Simulation summary

Calculations on a near-interface Si dangling bond backed by three Si, SiO2 on Si(001), model 3 (0.8 Å into the Si from interface 2, total charge 0, reaction: Si• + H2 → Si-H + H) with r2SCAN+rVV10 (remark: one path at one site in one model; a doubtful saddle; no saddle lies above both ends; the same calculation in HSE06 missed its lab check) yield an energy of the transition state relative to the neutral dangling bond alone and H2 in the gas of 1.23 eV. Calculations on a Ga dangling bond (backed by three N) near the interface of Si3N4 on GaN(1-100) (0.7 Å into the GaN from interface 1, total charge 0, reaction: Ga• + H2 → Ga-H + H) with DFT-r2SCAN (remark: one path at one site in one model; a doubtful saddle; no saddle lies above both ends; not checked against measurements) yield an energy of the transition state relative to the neutral dangling bond alone and H2 in the gas of 1.65 eV. Calculations on an N dangling bond (backed by two Ga and one Al) near the interface of Si3N4 on the polar faces of Al0.25Ga0.75N (0.8 Å into the Al0.25Ga0.75N from interface 2, the N face, (000-1), of Al0.25Ga0.75N against Si3N4, total charge 0, reaction: N• + H2 → N-H + H) with RPBE (remark: one path at one site in one model; the released atom ends up bonded, not free; more than one step, with one saddle converged; not checked against measurements) yield an energy of the transition state relative to the neutral dangling bond alone and H2 in the gas of 0.78 eV. With RPBE, we obtain for a dangling bond on an N atom bonded to three Ga, near the Al2O3–GaN(0001) interface (1.1 Å into the GaN from interface 2, the N face, (000-1), of GaN against Al2O3, total charge 0, reaction: N• + H2 → N-H + H) (remark: one path at one site in one model; the released atom ends up bonded, not free; a doubtful saddle; no saddle lies above both ends; not checked against measurements) an energy of the transition state relative to the neutral dangling bond alone and H2 in the gas of 1.05 eV. Calculations on an N dangling bond (backed by three Ga) near the interface of SiO2 on the polar faces of GaN (0.8 Å into the GaN from interface 2, the N face, (000-1), of GaN against SiO2, total charge 0, reaction: N• + H2 → N-H + H) with RPBE (remark: one path at one site in one model; no saddle lies above both ends; not checked against measurements) yield an energy of the transition state relative to the neutral dangling bond alone and H2 in the gas of 1.09 eV. Calculations on a threefold-coordinated Ge with two Si and one Ge neighbours and an unpaired dangling bond, near SiO2 on relaxed Si0.5Ge0.5(001) (0.5 Å into the Si0.5Ge0.5 from interface 2, total charge 0, reaction: Ge• + H2 → Ge-H + H) with HISS (remark: one path at one site in one model; the released atom ends up bonded, not free; the same calculation in HSE06 missed its lab check) yield an energy of the transition state relative to the neutral dangling bond alone and H2 in the gas of 1.18 eV, an energy of the final state relative to the neutral dangling bond alone and H2 in the gas of -0.07 eV and a reaction energy from separated reactants to separated products of 1.16 eV. Calculations on a threefold-coordinated Ge with two Si and one Ge neighbours and an unpaired dangling bond, near SiO2 on relaxed Si0.75Ge0.25(001) (1.4 Å into the Si0.75Ge0.25 from interface 1, total charge 0, reaction: Ge• + H2 → Ge-H + H) with LC-ωPBE (remark: one path at one site in one model; the released atom ends up bonded, not free; an end point may not be fully relaxed; the same calculation in HSE06 missed its lab check) yield an energy of the transition state relative to the neutral dangling bond alone and H2 in the gas of 1.55 eV, an energy of the final state relative to the neutral dangling bond alone and H2 in the gas of 0.65 eV and a reaction energy from separated reactants to separated products of 1.31 eV. Calculations on a Si dangling bond (backed by three C) near the interface of SiO2 on the polar faces of 4H-SiC (model 3) (0.6 Å into the 4H-SiC from interface 1, the Si face, (0001), of 4H-SiC against SiO2, total charge 0, reaction: Si• + H2 → Si-H + H) with HISS (remark: one path at one site in one model; the released atom ends up bonded, not free; the same calculation in HSE06 missed its lab check) yield an energy of the transition state relative to the neutral dangling bond alone and H2 in the gas of 0.80 eV, an energy of the final state relative to the neutral dangling bond alone and H2 in the gas of -1.81 eV and a reaction energy from separated reactants to separated products of 0.59 eV. Calculations on a threefold-coordinated Ga with a dangling bond, bonded to two As and one O, near the interface of Al2O3 on the cation-terminated In0.5Ga0.5As(001) surface (0.5 Å into the In0.5Ga0.5As from interface 2, the lower cation-terminated (001) face of In0.5Ga0.5As against Al2O3, total charge 0, reaction: Ga• + H2 → Ga-H + H) with r2SCAN+rVV10 (remark: one path at one site in one model; the released atom ends up bonded, not free; not checked against measurements) yield an energy of the transition state relative to the neutral dangling bond alone and H2 in the gas of 0.88 eV and a reaction energy from separated reactants to separated products of 1.62 eV. Calculations on an N-Ga3 dangling bond near the polar Al0.25Ga0.75N/SiO2 interfaces (0.9 Å into the Al0.25Ga0.75N from interface 2, the N face, (000-1), of Al0.25Ga0.75N against SiO2, total charge 0, reaction: N• + H2 → N-H + H) with DFT-r2SCAN (remark: one path at one site in one model; a route with other bond changes is lower; a higher saddle may be missing; not checked against measurements) yield an energy of the transition state relative to the neutral dangling bond alone and H2 in the gas of 1.08 eV. Calculations on a Si DB with three Si nearest neighbours near the interface of Si(001)/SiO2/HfO2 (0.6 Å into the Si from interface 4, the lower (001) face of Si against SiO2, total charge 0, reaction: Si• + H2 → Si-H + H) with HISS (remark: one path at one site in one model; the released atom ends up bonded, not free; an end point may not be fully relaxed; more than one step, with one saddle converged; the same calculation in HSE06 missed its lab check) yield an energy of the transition state relative to the neutral dangling bond alone and H2 in the gas of 1.36 eV. With LC-ωPBE, we obtain for a near-interface Ga dangling bond with three N back-bonds at HfO2/GaN(0001) (0.7 Å into the GaN from interface 1, the Ga face, (0001), of GaN against HfO2, total charge 0, reaction: Ga• + H2 → Ga-H + H) (remark: one path at one site in one model; the released atom ends up bonded, not free; a doubtful saddle; no saddle lies above both ends; not checked against measurements) an energy of the transition state relative to the neutral dangling bond alone and H2 in the gas of 1.04 eV. Calculations on an N dangling bond (backed by two Si) near the interface of Si3N4 on Si(001) (0.4 Å into the Si from interface 1, total charge 0, reaction: N• + H2 → N-H + H) with DFT-HSE06 (remark: one path at one site in one model; the released atom ends up bonded, not free; not checked against measurements) yield an energy of the transition state relative to the neutral dangling bond alone and H2 in the gas of 0.98 eV and a reaction energy from separated reactants to separated products of 0.44 eV. With HISS, we obtain for an Si2=N• dangling bond near the Si2N2O/Si(001) interface (4.6 Å into the amorphous Si2N2O from interface 1, total charge 0, reaction: N• + H2 → N-H + H) (remark: one path at one site in one model; not checked against measurements) an energy of the transition state relative to the neutral dangling bond alone and H2 in the gas of 0.69 eV, an energy of the final state relative to the neutral dangling bond alone and H2 in the gas of 0.06 eV and a reaction energy from separated reactants to separated products of -0.17 eV. Calculations on a Ge dangling bond (O_3≡Ge•) near the nitrided GeO2/Ge(001) interface (5.1 Å into the amorphous GeO2 from interface 1, total charge 0, reaction: Ge• + H2 → Ge-H + H) with r2SCAN+rVV10 (remark: one path at one site in one model; a doubtful saddle; no saddle lies above both ends; not checked against measurements) yield an energy of the transition state relative to the neutral dangling bond alone and H2 in the gas of 0.92 eV. Calculations on a dangling bond on an N atom bonded to three Ga, near the Al2SiO5–GaN(0001) interface (1.1 Å into the GaN from interface 2, the N face, (000-1), of GaN against Al2SiO5, total charge 0, reaction: N• + H2 → N-H + H) with DFT-r2SCAN (remark: one path at one site in one model; a doubtful saddle; no saddle lies above both ends; the released atom ends up bonded, not free; not checked against measurements) yield an energy of the transition state relative to the neutral dangling bond alone and H2 in the gas of 0.68 eV. With RPBE, we obtain for an unsaturated bond on a Si atom bonded to three C atoms, close to the interface of Al2O3 on 4H-SiC(0001) (0.9 Å into the 4H-SiC from interface 1, the Si face, (0001), of 4H-SiC against Al2O3, total charge 0, reaction: Si• + H2 → Si-H + H) (remark: one path at one site in one model; a doubtful saddle; no saddle lies above both ends; the H2 is bound to the site; the same calculation in HSE06 missed its lab check) an energy of the transition state relative to the neutral dangling bond alone and H2 in the gas of 1.56 eV.